Simulation summary

compound & space group & system & theory & result \\
\hline
InGaPAs & P3m1 & -0.8% biaxial strain in the (10-10) plane & PBEsol & energy difference ΔE with respect to the unstrained lattice 1.250 meV per atom; mean in-plane stress σ$_{∥}$ (positive = tensile) -1.083 GPa \\
cadmium mercury zinc selenide CdHg$_{2}$Zn$_{2}$Se$_{5}$ & I$\bar{4}$m2 & biaxial ε$_{∥}$ = -2%, (001) plane & vdW-DF-cx & energy difference ΔE with respect to the unstrained lattice 2.901 meV per atom; mean in-plane stress σ$_{∥}$ (positive = tensile) -0.854 GPa \\
SnSiGe2 & Pm & +2% uniaxial strain along [010], other dimensions held & HSE06 & energy difference ΔE with respect to the unstrained lattice 3.975 meV per atom; σ (uniaxial, tension positive) 2.506 GPa \\
ruthenium nickel silicide RuNi$_{3}$Si$_{8}$ & Pm$\bar{3}$m & biaxial ε$_{∥}$ = +0.8%, (001) plane & GFN1-xTB (tight binding) & energy difference ΔE with respect to the unstrained lattice 0.127 meV per atom; mean in-plane stress σ$_{∥}$ (positive = tensile) 0.189 GPa \\
zinc-blende mercury selenide & F$\bar{4}$3m & biaxial ε$_{∥}$ = -1%, (111) plane & SCAN & energy difference ΔE with respect to the unstrained lattice 1.536 meV per atom; mean in-plane stress σ$_{∥}$ (positive = tensile) -0.854 GPa \\
epsilon-titanium monoxide & - & biaxial ε$_{∥}$ = +3%, (0001) plane & PET-OMat-S (machine-learned potential) & energy difference ΔE with respect to the unstrained lattice 24.45 meV per atom; mean in-plane stress σ$_{∥}$ (positive = tensile) 11.84 GPa \\
scandium gallium aluminum nitride ScGaAlN$_{3}$ & Imm2 & biaxial ε$_{∥}$ = -1%, (001) plane & PBEsol & energy difference ΔE with respect to the unstrained lattice 3.450 meV per atom; mean in-plane stress σ$_{∥}$ (positive = tensile) -5.376 GPa \\
half-Heusler IrNbGe & - & [111] axis strained by +3%, remaining dimensions unchanged & TM & energy difference ΔE with respect to the unstrained lattice 13.33 meV per atom; σ (uniaxial, tension positive) 9.781 GPa \\
Cu$_{2}$BaGeS$_{3}$Se & P1 & biaxial ε$_{∥}$ = +1%, (100) plane & r2SCAN & energy difference ΔE with respect to the unstrained lattice 1.194 meV per atom; mean in-plane stress σ$_{∥}$ (positive = tensile) 0.825 GPa \\
zinc-blende ZnO & - & +4.5% strain applied along the [001] axis & r2SCAN & energy difference ΔE with respect to the unstrained lattice 4.734 meV per atom; σ (uniaxial, tension positive) 2.999 GPa \\
SnGeSi & P3m1 & biaxial ε$_{∥}$ = +1%, (0001) plane & SevenNet-l3i5 (machine-learned potential) & energy difference ΔE with respect to the unstrained lattice 1.652 meV per atom; mean in-plane stress σ$_{∥}$ (positive = tensile) 1.002 GPa \\
Sn$_{2}$Pb$_{3}$S$_{4}$Se & R3m & +1.6% biaxial strain parallel to (0001), zero out-of-plane strain & r2SCAN & energy difference ΔE with respect to the unstrained lattice 6.966 meV per atom; mean in-plane stress σ$_{∥}$ (positive = tensile) 2.098 GPa \\